Zr3HfC4 (Pm-3m, #221) by DFT (r2SCAN) -> C11 485 GPa, C12 109 GPa, C44 171 GPa